First-principles data

When Ho2Si2O7 (space group P21/c) (temperature: 300, mass of: Si, mass: 72.6) is calculated with Boltzmann equation in PET-OMat, on a structure that the potential relaxed and DFT didn't, with Si's mass set to 72.6, the average lattice thermal conductivity at 300 K from the Boltzmann transport equation (machine-learned potential, mass of one element changed) is 2.55 W/mK, the phonon thermal conductivity κph in the best heat-conducting direction at 300 K with the mass of one atomic species altered (Boltzmann transport, machine learning interatomic potential) is 3.19 W/mK, the smallest principal value of the MLIP-based BTE lattice thermal conductivity tensor at 300 K with the mass of one element artificially altered is 2.10 W/mK, the κL,max/κL,min at 300 K with the mass of one element altered (MLIP, BTE) is 1.52, the MLIP-BTE mean phonon thermal conductivity κph at 300 K with no isotopic disorder and the atomic mass of one element replaced is 2.55 W/mK and the average fractional linewidth Γ/ω at T = 300 K from the ML-potential phonon BTE with a fictitious mass for one atomic species is 2.0 %.